HfCl4 adsorbed on a full inhibitor layer of butanoic acid (bound by nPrCOOH + NH2* → C4H7O2* + NH3; 4.3 per nm²), less one molecule per cell, on amorphous Si3N4 with surface densities of 4.3 NH2 and 4.3 NH per nm² (in-plane cell area 1.16 nm², pressure of the gas 10 Pa) was studied in transition-state theory on optB88-vdW//r2SCAN+rVV10 (remark: not checked against measurements; one patch of a glass that a learned potential made; the slab has a lower form; with estimated vibrations), where its log10(equilibrium coverage) of the molecularly adsorbed species at 250 °C, as a fraction of sites and with reactions neglected equals -0.1. Within transition-state theory on r2SCAN+rVV10, HfCl4 adsorbed on a full inhibitor layer of 1,2,4-triazole (bound by triazole + OH* → C2H2N3* + H2O; 3.4 per nm²), less one molecule per cell, on a-SiO2 slab with 4.1 surface OH per nm² (in-plane cell area 1.45 nm², pressure of the gas 10 Pa) (remark: not checked against measurements; one patch of a glass that a learned potential made; the slab has a lower form; with estimated vibrations) is found to have a log10(equilibrium coverage) of the molecularly adsorbed species at 250 °C, as a fraction of sites and with reactions neglected of 0.0. RuO4 adsorbed on a full inhibitor layer of benzenethiol (bound by PhSH → C6H5* + S* + ½ H2; 1.9 per nm²) on bare Ru(0001) (1.57 nm² cell, gas at 10 Pa) was studied in transition-state theory on r2SCAN+rVV10 (remark: not checked against measurements; the inhibitors move aside, over an unknown barrier; with estimated vibrations), where its log10(equilibrium coverage) of the molecularly adsorbed species at 250 °C, as a fraction of sites and with reactions neglected equals 0.0. TiCl4 adsorbed on TiN(111) terminated by a full O overlayer where the next N plane would sit, with one H per three O (in-plane cell area 0.93 nm², pressure of the gas 10 Pa) was studied in transition-state theory on r2SCAN+rVV10 (remark: not checked against measurements), where its log10(equilibrium coverage) of the molecularly adsorbed species at 250 °C, as a fraction of sites and with reactions neglected equals -5.1. (cyclopentadienyl)trimethoxohafnium adsorbed on AlN(0001) with three NH2 and one NH3 per four surface Al atoms (in-plane cell area 1.00 nm², pressure of the gas 10 Pa) was studied in transition-state theory on r2SCAN+rVV10 (remark: not checked against measurements; the polar slab has an unscreened field), where its log10(equilibrium coverage) of the molecularly adsorbed species at 250 °C, as a fraction of sites and with reactions neglected equals -9.7. Methoxo(methyl)bis(methylcyclopentadienyl)hafnium adsorbed on a full inhibitor layer of aniline (bound by aniline → C6H6N* + ½ H2; 5.4 per nm²), less one molecule per cell, on bare Cu(111) (1.48 nm² cell, gas at 10 Pa) was studied in transition-state theory on rev-vdW-DF2//r2SCAN+rVV10 (remark: not checked against measurements; with estimated vibrations), where its log10(equilibrium coverage) of the molecularly adsorbed species at 250 °C, as a fraction of sites and with reactions neglected equals -10.5. Tetrakis(dimethylamido)molybdenum adsorbed on a full inhibitor layer of bis(dimethylamino)dimethylsilane (bound by SiMe2(NMe2)2 + H* → SiC4H12N* + C2H7N; 1.8 per nm²), less one molecule per cell, on a-Al2O3 slab with 7.2 surface OH per nm² (in-plane cell area 1.11 nm², pressure of the gas 10 Pa) was studied in transition-state theory on rev-vdW-DF2//r2SCAN+rVV10 (remark: not checked against measurements; its electronic state is in doubt; one patch of a glass that a learned potential made; the slab has a lower form; with estimated vibrations), where its log10(equilibrium coverage) of the molecularly adsorbed species at 250 °C, as a fraction of sites and with reactions neglected equals -9.3. Tetrakis(dimethylamido)hafnium adsorbed on a full inhibitor layer of ethanol (bound by EtOH → C2H5O* + ½ H2; 6.7 per nm²), less one molecule per cell, on bare W(110) slab (in-plane cell area 1.48 nm², pressure of the gas 10 Pa) was studied in transition-state theory on optB88-vdW//r2SCAN+rVV10 (remark: not checked against measurements; its electronic state is in doubt; the reference layer relaxed to a lower form; with estimated vibrations), where its log10(equilibrium coverage) of the molecularly adsorbed species at 250 °C, as a fraction of sites and with reactions neglected equals -8.0. Tetrakis(dimethylamido)hafnium adsorbed on a full inhibitor layer of trimethoxy(propyl)silane (bound by Si(nPr)(OMe)3 + H* → SiC5H13O2* + CH4O; 2.0 per nm²) on a-WO3 with 4.1 OH/nm² (W native oxide model) (in-plane cell area 1.46 nm², pressure of the gas 10 Pa) was studied in transition-state theory on rev-vdW-DF2//r2SCAN+rVV10 (remark: not checked against measurements; its electronic state is in doubt; may be too low, as electrons probably enter the slab's coarsely sampled conduction band; one patch of a glass that a learned potential made; the adsorbed precursor has a lower state, perhaps behind a barrier; with estimated vibrations), where its log10(equilibrium coverage) of the molecularly adsorbed species at 250 °C, as a fraction of sites and with reactions neglected equals -17.7. HfCl4 adsorbed on a full inhibitor layer of acetylacetone (enol) (bound by Hacac + OH* → C5H7O2* + H2O; 3.0 per nm²), less one molecule per cell, on hydroxylated monoclinic ZrO2(-111), with 4.5 bridging OH per nm² (1.33 nm² cell, gas at 10 Pa) was studied in transition-state theory on optB88-vdW//r2SCAN+rVV10 (remark: not checked against measurements; the reference layer relaxed to a lower form; with estimated vibrations), where its log10(equilibrium coverage) of the molecularly adsorbed species at 250 °C, as a fraction of sites and with reactions neglected equals 0.0. Tricarbonyl(trimethylenemethane)ruthenium adsorbed on amorphous Si2N2O with 1.7 NH2, 3.4 OH and 3.4 NH per nm² (1.18 nm² cell, gas at 10 Pa) was studied in transition-state theory on rev-vdW-DF2//r2SCAN+rVV10 (remark: not checked against measurements; one patch of a glass that a learned potential made; the slab has a lower form), where its log10(equilibrium coverage) of the molecularly adsorbed species at 250 °C, as a fraction of sites and with reactions neglected equals -8.0. Within transition-state theory on r2SCAN+rVV10, HfCl4 adsorbed on a full inhibitor layer of 3-hexyne (bound by hexyne + H* → C6H11*; 2.8 per nm²) on Cu2O(100) with 5.6 bridging OH per nm² (a model of copper's native oxide) (1.43 nm² cell, gas at 10 Pa) (remark: not checked against measurements; it binds more strongly between the inhibitors; with estimated vibrations) is found to have a log10(equilibrium coverage) of the molecularly adsorbed species at 250 °C, as a fraction of sites and with reactions neglected of -0.1. Triethylaluminium adsorbed on a full inhibitor layer of butanethiol (bound by BuSH → C4H9S* + ½ H2; 5.9 per nm²), less one molecule per cell, on bare Mo(110) slab (in-plane cell area 1.54 nm², pressure of the gas 10 Pa) was studied in transition-state theory on optB88-vdW//r2SCAN+rVV10 (remark: not checked against measurements; with estimated vibrations), where its log10(equilibrium coverage) of the molecularly adsorbed species at 250 °C, as a fraction of sites and with reactions neglected equals -6.7. Methoxo(methyl)bis(methylcyclopentadienyl)hafnium adsorbed on a full inhibitor layer of butanethiol (bound by BuSH + OH* → C4H9S* + H2O; 3.3 per nm²) on a-HfO2 slab with 6.7 surface OH per nm² (in-plane cell area 1.19 nm², pressure of the gas 10 Pa) was studied in transition-state theory on HSE06-D3(BJ)//r2SCAN+rVV10 (remark: not checked against measurements; one patch of a glass that a learned potential made; with estimated vibrations), where its log10(equilibrium coverage) of the molecularly adsorbed species at 250 °C, as a fraction of sites and with reactions neglected equals -5.3.